First-principles data

[harmonic transition-state theory on RPBE//rev-vdW-DF2] the reaction Mo((CH3)3CN)2(N(CH3)2)* → Mo((CH3)3CN)(N(CH3)2)* + (CH3)3CN* on Mo(321): log10 of the forward rate constant in s⁻¹ (200 °C) = 5.9, log10 of the forward rate constant in s⁻¹ (300 °C) = 7.1, log10 of the forward rate constant in s⁻¹ (400 °C) = 7.9
[ωB97X-D3(BJ)] gaseous W(tBu)F5, name: (tert-butyl)pentafluorotungsten: Hirshfeld charge on the W atom = 0.91 e, Hirshfeld charge on the tert-butyl ligand = 0.00 e, least positive Hirshfeld charge on one F atom = -0.19 e, most positive Hirshfeld charge on one F atom = -0.17 e
[HSE06] lanthanum-substituted ZrO₂ in the ferroelectric o-phase (Pca21) with a cation doping level of 6.25%, a compensating vacancy concentration of 1.56% of O sites and sequential dopant filling of adjacent (001) cation layers, stress-free, Zr30La2O63 cell (remark: not checked against measurements): computed band gap (counting any defect levels) = 5.15 eV
[rev-vdW-DF2] H₂O adsorbed on Ru(0001) precovered with 1 ML H in fcc hollows, coverage 0.99 per nm², intact (remark: not checked against measurements): adsorption energy (negative if bound) = -0.13 eV
[r²SCAN+rVV10] a-Si₃N₄, reaction Si-N + NH3 → Si-NH2 + H-N of one molecule with one Si-N bond, at one 1.65 Å bond picked for a low transition state and for a low product, with the attacked Si bonded to 4 N, and the leaving N to 3 Si at angles of 118° and 132° to the bond (remark: not checked against measurements; a learned potential made the glass): energy of the molecule beside the bond before it reacts (relative to the free gas and the empty glass) = -0.74 eV
[r2SCAN] m-HfO₂, Ti interstitial defect, net spin 0 μB at charge +4 and 1 μB at charge +3 (remark: this method missed its lab check): transition level above valence band (+4/+3) = 1.63 eV, transition level below conduction band (+4/+3) = 2.95 eV
[HSE06 on r²SCAN geometries] SiC [P63mc], triple Shockley stacking fault (9,3) on (0001), 6H polytype, Zhdanov numbers counted towards the Si face (remark: not checked against measurements): fault energy = 15.1 mJ/m²
[rev-vdW-DF2] CH3 adsorbed on Al/Sc-terminated Al3Sc(111) precovered with 13.8 Al per nm², 1.16 nm² cell: shortest bond from adsorbate C to surface Al = 2.02 Å, C-H bond length within the adsorbate = 1.10 Å